Calculated properties

## orthorhombic TaCoIrNi [#47]
LDA results
Θ_D (elastic): 436.8 K

## monoclinic InTaO₄, uniaxial strain ∥ [100]: -3%, transverse dimensions constant
HSE06@PBE results
computed E_g (direct): 5.782 eV

## tetragonal MnNi₅Ga₄ [#123], under 5 GPa pressure
r2SCAN results
magnetic moment: 0.48 μB/atom

## monoclinic Mg₂Pb₄I₁₁Br [#6]
DD-r²SCANH+SOC results
computed bandgap energy: 2.72 eV